{"compound": "KFe4Se4", "space_group": "Amm2, orthorhombic", "system": "compare: mixture", "method": "RPBE", "GGA-RPBE atomic volume [Å³/atom]": 25.94, "energy of formation E_f at the RPBE level [eV atom⁻¹]": -0.445, "maximum atomic moment m_max at the RPBE level [μB]": 2.95}
{"compound": "CaVH4", "space_group": "P4/mmm, tetragonal", "method": "r2SCAN", "net spin moment [μ_B/atom]": 0.00}
{"compound": "W3ReSi8", "space_group": "P4/mmm, tetragonal", "method": "r2SCAN", "E_f [eV atom⁻¹]": -0.29}
{"compound": "PtSnTe", "space_group": "Pca2_1, orthorhombic", "method": "r2SCAN", "calculated bandgap energy [eV]": 0.06}
{"compound": "CsKAlF5", "space_group": "Pmmm, orthorhombic", "method": "r2SCAN", "net spin moment [μ_B/atom]": 0.00}
{"compound": "YFe4Rh2", "space_group": "P4_2/mnm, tetragonal", "method": "r2SCAN", "E_f [eV atom⁻¹]": -0.21}
{"compound": "CrVO3F", "space_group": "Amm2, orthorhombic", "method": "r²SCAN+U", "formation energy ΔEcp relative to the most competing phases [meV/atom]": -2}
{"compound": "NiTiO3", "space_group": "P1", "method": "r²SCAN+U", "D_calc [g/cc]": 4.99, "expt.": "NiTiO3 (R-3): density = 5.08 g/cm³"}